According to DFT-r2SCAN, the (11$\bar{2}$0) face of ZnAlAsSe (R3m) has a specific surface energy of 0.64 J/m2.